HfTiSnS₆ [R-3, no. 148], [11-20] axis strained by +2.25%, remaining dimensions unchanged
functional: rev-vdW-DF2
energy relative to the unstrained cell: 3.489 meV/atom
uniaxial stress, positive in tension: 2.435 GPa

SnSiO4 [P312], +3% biaxial strain in the (0001) plane, other dimensions held
functional: CHGNet 0.3.0 (machine-learned potential)
energy relative to the unstrained cell: 18.41 meV/atom
mean in-plane stress, positive in tension: 4.789 GPa

tetragonal CaLiGa<sub>3</sub> [No. 119], uniaxially strained by -3% along [100]
functional: PET-OMAD-S (machine-learned potential)
energy relative to the unstrained cell: 3.305 meV/atom
uniaxial stress, positive in tension: -1.705 GPa

stibnite antimony(III) sulfide, +1.5% shear deformation between [001] and [010]
functional: SevenNet-0+D3(BJ) (machine-learned potential)
energy relative to the unstrained cell: 0.427 meV/atom
shear stress: 0.396 GPa

monoclinic C<sub>6</sub>H<sub>8</sub>Cl<sub>2</sub>N<sub>2</sub>Pd [No. 13], +2% biaxial strain in (010), no Poisson relaxation
functional: rVV10
energy relative to the unstrained cell: 1.087 meV/atom
mean in-plane stress, positive in tension: 0.723 GPa

triclinic Na<sub>2</sub>H<sub>16</sub>SO<sub>12</sub> [No. 2], +2.25% biaxial strain in (001), no Poisson relaxation
functional: rVV10
energy relative to the unstrained cell: 1.801 meV/atom
mean in-plane stress, positive in tension: 1.422 GPa

rhombohedral RbBrCl<sub>2</sub> [No. 166], +2% biaxial strain in (0001), no Poisson relaxation
functional: PET-OMAD-S (machine-learned potential)
energy relative to the unstrained cell: 2.078 meV/atom
mean in-plane stress, positive in tension: 0.529 GPa

ZnCdHg3S2Te3 [Pm], -0.5% biaxial strain in the (001) plane
functional: SOGGA
energy relative to the unstrained cell: 0.424 meV/atom
mean in-plane stress, positive in tension: -0.414 GPa

Na2VS2F [C2/m], +1.12% shear strain between [010] and [100]
functional: HISS
energy relative to the unstrained cell: 0.261 meV/atom
shear stress: 0.455 GPa

monoclinic Lu<sub>2</sub>Cr<sub>2</sub>C<sub>3</sub> [No. 12], +1.6% biaxial strain in (100), no Poisson relaxation
functional: DFT (r2SCAN)
remark: doubtful
energy relative to the unstrained cell: 7.160 meV/atom

Cs2CaMn2Te4 [C2/m], +0.8% biaxial strain in the (010) plane
functional: PET-OMat-S (machine-learned potential)
energy relative to the unstrained cell: 0.553 meV/atom
mean in-plane stress, positive in tension: 0.282 GPa

orthorhombic tridymite (silicon dioxide) [No. 20], +3.6% shear deformation between [001] and [100]
functional: N12
energy relative to the unstrained cell: 1.236 meV/atom
shear stress: 1.077 GPa

Mg2Cd3ZnO6 [P2/m], -1.5% uniaxial strain along [010]
functional: DFT (r2SCAN)
energy relative to the unstrained cell: 1.603 meV/atom
uniaxial stress, positive in tension: -2.754 GPa

TaNb3As2P2 [Cm], +2.25% biaxial strain in the (001) plane, other dimensions held
functional: PET-OMat-S+D3(BJ) (machine-learned potential)
energy relative to the unstrained cell: 21.04 meV/atom
mean in-plane stress, positive in tension: 8.633 GPa

In5As3S3 [Pmm2], +1.2% biaxial strain in the (010) plane
functional: PET-MAD-S 1.6 (machine-learned potential)
energy relative to the unstrained cell: 1.938 meV/atom
mean in-plane stress, positive in tension: 0.898 GPa

Cu3AgPb2Te6 [P1], -1.5% uniaxial strain along [001]
functional: SevenNet-0 (machine-learned potential)
energy relative to the unstrained cell: 0.120 meV/atom
uniaxial stress, positive in tension: -0.112 GPa